DFT results

Crystal, Case, Theory, Remark, Result
"thermal ALD of CoSi on Co/Si-terminated CoSi(100) from Co(acac)3, then SiCl4, then H2", "doses: 10 Pa for 2 s then 100 Pa for 10 s then 100 Pa for 10 s, with 5 s purges, acac: acetylacetonate", a mean-field microkinetic model on rev-vdW-DF2 (worse than guessing on published processes), "this model missed its lab check; the model has no sink for the precursor's carbon, so any that stays limits growth; some by-products' volatility is assumed; no growth of CoSi, with solid SiO2 favoured; that may be false, as this functional puts deposition too far uphill; not yet steady", net Co growth per cycle (100 °C) 0.0054 atoms/nm²; net Si growth per cycle (100 °C) 0.0054 atoms/nm²
"thermal ALD cycle for CoSi2 on the Si-terminated (111) face of CoSi2 (first half-cycle Co(acac)2, second half-cycle SiH3CH3)", "doses: 10 Pa for 2 s then 100 Pa for 10 s, with 5 s purges, acac: acetylacetonate", a mean-field microkinetic model on r2SCAN+rVV10//rev-vdW-DF2 (worse than guessing on published processes), "this model missed its lab check; growth from the precursor alone may be false; the model has no sink for the precursor's carbon, so any that stays limits growth; the precursor may be bound too weakly, as this method favours another spin; saturation is unsure, as dense layers rebuild the surface; no growth of CoSi2, with solid C favoured; that may be false, as this functional puts deposition too far uphill; not yet steady", net Co growth per cycle (300 °C) 0.00 atoms/nm²; net Si growth per cycle (300 °C) 0.00 atoms/nm²
"thermal atomic layer deposition of Co on Co(0001) from CoCl2 and NH3, with CoCl2 dosed first", "doses: 10 Pa for 2 s then 100 Pa for 10 s, with 5 s purges", a mean-field microkinetic model on r2SCAN+rVV10//rev-vdW-DF2 (worse than guessing on published processes), "this model missed its lab check; depends on steps whose barriers are unknown; growth may be false or begin too cold, as the functionals may put it too far downhill; no growth of Co, with solid CoCl2 favoured; that may be false, as this functional puts deposition too far uphill", net Co growth per cycle (100 °C) 0.00 atoms/nm²; net Co growth per cycle (200 °C) 0.00 atoms/nm²